When LaAu2Pb2 [I4/mmm] is calculated with MS0, the heat of formation is -0.45 eV per atom.

We ran mBEEF on ZrHf2B6 [P6/mmm] and found that its heat of formation is -1.02 eV per atom.

When ScSbO4 [Cmmm] is calculated with r²SCAN, the heat of formation is -2.56 eV per atom.

We ran BEEF-vdW on BaLaCu2Ge2 [P4mm] and found that its heat of formation is -0.45 eV per atom.

When Ti2VAu [P4/mmm] is calculated with WC, the heat of formation is -0.27 eV per atom.

We ran MACE-MPA-0 (machine-learned potential) on LaYNi8Ge2 [Immm] and found that its heat of formation is -0.48 eV per atom.

We ran r2SCAN+SOC on SrLa2Ga3 [P4/mmm] and found that its heat of formation is -0.54 eV per atom.

When Cd4HgS4Te [I-4m2] is calculated with GGA-PBEsol, the heat of formation is -0.48 eV per atom.

When Pd10ZnIn [C2/m] is calculated with r²SCAN, the heat of formation is -0.30 eV per atom.

We ran r²SCAN on GeSi9 [I-4] and found that its heat of formation is 0.00 eV per atom.

When ZrCu3S4 [P-43m] is calculated with HSE, the heat of formation is -0.66 eV per atom.

When Sc2TiRu3Si3 [Amm2] is calculated with LAK, the heat of formation is -0.94 eV per atom.

When Ti6FeRuRh4 [I4/mmm] is calculated with SevenNet-l3i5 (machine-learned potential) (remark: doubtful: it relaxed to a cell whose proportions differ from the given one's by over 8%), the heat of formation is -0.73 eV per atom.

When Pb4CdS3Se2 [I4mm] is calculated with HSE, the heat of formation is -0.57 eV per atom.

We ran HSE on SnCdS2 [P-3m1] (remark: doubtful: it includes the strain energy of another functional's geometry) and found that its heat of formation is -0.40 eV per atom.

We ran PET-OMat-S (machine-learned potential) on MgZr3Pt2CuAl2 [Amm2] and found that its heat of formation is -0.74 eV per atom.

When Ag4TeSe [P4mm] is calculated with GGA-PBEsol, the heat of formation is 0.01 eV per atom.

We ran r²SCAN on Cu4Zn2Si2Se7S [Pm] and found that its heat of formation is -0.51 eV per atom.

When Mg5ZnO6 [P31m] is calculated with GGA-PBEsol, the heat of formation is -2.51 eV per atom.

When LaY3Rh4 [Cm] is calculated with MACE-MPA-0 (machine-learned potential), the heat of formation is -0.78 eV per atom.

We ran HSE on ZnHgS2 [P3m1] and found that its heat of formation is -0.58 eV per atom.

We ran DFT-LDA on Sr2GeS4 [P21/m] and found that its heat of formation is -1.62 eV per atom.

We ran PBEsol+D3(BJ) on RbCdInBr6 [P312] (remark: doubtful: it relaxed to a cell whose proportions differ from the given one's by over 8%) and found that its heat of formation is -1.31 eV per atom.

When MgZr2Ga [P4/mmm] is calculated with GGA-PBEsol, the heat of formation is -0.28 eV per atom.